Computed values

PBEsol run on monoclinic Fe2IrNi (P2/m, monoclinic) (remark: not the ground state) finished: mean Ir-site bond distance (CN = 12) = 2.556 Å